DFT results

[r2SCAN] free-standing single-layer hexagonal BN, recoil ejection of N from the surface, kick 50° from the outward normal at a random open azimuth to the N atom, which has 3 N-B bonds to the surface and is outermost, 4.06 nm² cell at 0 K (remark: on a coarse k-mesh that may miss the band edges): calculated slab band gap before the recoil = 5.43 eV
[HSE06] O added to a threefold-coordinated C atom (bonded to three Si) near the interface of SiO2 with the polar surfaces of 4H-SiC, 1.0 Å into the 4H-SiC from interface 2, the C face, (000-1), of 4H-SiC against SiO2 (remark: one site in one model; the site was built around H, so may be tight; a lower structure may be missing; not checked against measurements): detachment energy of oxygen as a free atom, with the charge state staying at +1 = 4.44 eV, detachment energy of oxygen as a free atom, with the charge state staying at 0 = 3.65 eV, oxygen binding energy referenced to the isolated atom (ε_F = E_VBM of 4H-SiC, positive if favorable) = 4.25 eV, energy released on binding a free O atom with the Fermi level in the middle of the 4H-SiC band gap = 3.65 eV
[ωB97M-V/SMD//B3LYP-D4] second transition state in the aqueous cleavage of the B-N bond of B(NH2)2-NHB(NH2)2 (a cluster model of boron nitride) by water (helped by H3PO4), 3 further explicit waters, etchant at 1 mol/L, associative path; at this point: H transfer: B-N WBO (bond to leaving group) = 0.84, net atomic charge of the boron centre from intrinsic atomic orbitals = 0.77 e, IAO charge q(N) of the leaving atom = -0.82 e
[ωB97M-V/SMD//B3LYP-D4] aqueous Sc(OH)2(H2O)-OSc(OH)2(H2O), before any attack on the bond shown by the dash: Sc-O WBO (bond to leaving group) = 0.47, net atomic charge of the scandium centre from intrinsic atomic orbitals = 1.46 e, IAO charge q(O) of the leaving atom = -0.84 e
[r2SCAN] amorphous In-Ga oxide (In:Ga = 1:1), O atom (bonded to 1 In and 2 Ga; 2.76 Å from the defect) at interstitial H (charge +1; as a hydroxyl; nearest metals Ga at 2.4 Å, Ga at 2.5 Å, Ga at 2.5 Å, Ga at 2.6 Å and In at 3.2 Å) (remark: such values missed their lab check; a learned potential made the glass; the sign means little, as η is near 1): nuclear quadrupole coupling constant C_Q of ¹⁷O = 4.49 MHz, quadrupolar asymmetry parameter η_Q = 0.97
[HSE06] zincite (ZnO), copper at the zinc position adjacent to gallium at the zinc position, in its lowest form at each charge (remark: not checked against measurements): V_rel (q = 0) = 1.2 Å^3, slope of the defect formation energy versus biaxial strain in the (001) plane (tensile positive) for charge state 0 = -4 meV/%, dE_f/dε for uniaxial stress ∥ [100] (ε > 0 in tension, q = 0, min. over orientations) = -7 meV/%, strain derivative of the defect formation energy for uniaxial stress along [100] (tensile strain positive), charge state 0, maximum over defect orientations = 3 meV/%
[r2SCAN] amorphous InGaZnO_x (In/Ga/Zn molar ratio 5/1/6), Zn atom (bonded to 4 O; 3.53 Å from the defect) at an O vacancy with one H 2.7 Å away (charge -1; as H on metal; the missing O was bonded to 2 In and 2 Zn; the metals nearest to the vacant site are In at 1.7 Å, Zn at 1.9 Å, In at 2.0 Å, Zn at 2.7 Å and Ga at 3.6 Å) (remark: such values missed their lab check; a learned potential made the glass; it may ionize in a larger cell; metals trap two of the electrons, and in HSE06 such forms are almost never as stable as charge +1; the sign means little, as η is near 1): ⁶⁷Zn quadrupole coupling constant (C_Q) = 26.2 MHz, quadrupolar asymmetry parameter η_Q = 0.95
[r2SCAN] amorphous In-Ga-Zn oxide (In:Ga:Zn = 1:4:1), O atom (bonded to 2 Ga and 1 Zn; 3.63 Å from the defect) at interstitial H (charge +1; as a hydroxyl; nearest metals Ga at 2.5 Å, Ga at 2.6 Å, Ga at 2.6 Å, Ga at 3.1 Å and Ga at 3.2 Å) (remark: not checked against measurements; a learned potential made the glass; without the cell's charged background, about 0.2 eV higher per unit of positive charge; with the core hole its sign may differ): initial-state O 1s binding energy relative to the average for oxygen in the defect-free film = -0.34 eV, O 1s binding energy shift in the initial-state approximation, relative to the same atom without the defect = 0.05 eV